Task: estimate the harmonic transition-state theory on rev-vdW-DF2 result for the reaction Mo(cyclo[CCHCHCHCH])CpCl2* → MoCpCl2* + cyclo[CCHCHCHCH]* on Mo(110) (remark: this method missed its lab check on barriers; an adsorbate's ring lies on the surface, and has nearly left its metal).
Answer: log10 of the forward rate constant in s⁻¹ (200 °C) 2.3, log10 of the forward rate constant in s⁻¹ (300 °C) 4.1 and log10 of the forward rate constant in s⁻¹ (400 °C) 5.4

Q: What does harmonic transition-state theory on optB88-vdW//rev-vdW-DF2 give for the elementary step cyclo[C(CHCHO)CHCHCHCH]* + O* -> cyclo[C(CHCO)CHCHCHCH]* + OH* on the Rh(100) surface (remark: the same calculation in rev-vdW-DF2 missed its lab check on barriers)?
A: The log10 of the forward rate constant in s⁻¹ (200 °C, per site at unit coverages) is 1.7, the log10 of the forward rate constant in s⁻¹ (300 °C, per site at unit coverages) is 3.6, the log10 of the forward rate constant in s⁻¹ (400 °C, per site at unit coverages) is 4.9 and the log10 of the backward rate constant in s⁻¹ (300 °C, per site at unit coverages) is 3.3.

Task: estimate the harmonic transition-state theory on RPBE//rev-vdW-DF2 result for the reaction Ru(PhEt)(chd)* → Ru(PhEt)* + chd* on Ru(0001) precovered with 7.5 O per nm² (1.59 nm² cell, PhEt: ethylbenzene, chd: 1,3-cyclohexadiene) (remark: the path may rise further; only an estimate, as no saddle converged; may be too fast, as any rise to the separated fragments isn't counted; the reactant is unbound in this method, so this means little).
Answer: log10 of the forward rate constant in s⁻¹ (200 °C) 0.0, log10 of the forward rate constant in s⁻¹ (300 °C) 2.2 and log10 of the forward rate constant in s⁻¹ (400 °C) 3.7

Task: estimate the harmonic transition-state theory on RPBE//rev-vdW-DF2 result for the reaction Ir(acac)2* → Ir(acac)* + acac* on Ir(100) (acac: acetylacetonate) (remark: the barrier may be far too high, as the path may not begin at the reactant's lowest pose).
Answer: log10 of the forward rate constant in s⁻¹ (200 °C) 4.5, log10 of the forward rate constant in s⁻¹ (300 °C) 6.0, log10 of the forward rate constant in s⁻¹ (400 °C) 7.0 and log10 of the backward rate constant in s⁻¹ (300 °C, per site at unit coverages) 3.7